r²SCAN ΔSCF on r²SCAN+rVV10 geometries predicts that an F atom (bonded to 2 Hf of the surface) of the adsorbed product of the step WF6 → WF5* + F* on pristine ($\bar{1}$11) facet of m-HfO$_2$ (adsorbed at an areal density of 0.76/nm²) (remark: not checked against measurements; the product may have lower forms) has a core-level F 1s binding-energy shift (relative to F bonded to W in gaseous WF6) of -4.00 eV, an initial-state part of the F 1s shift (relative to F bonded to W in gaseous WF6) of -2.65 eV and a final-state (screening) part of the F 1s shift (relative to F bonded to W in gaseous WF6) of -1.35 eV.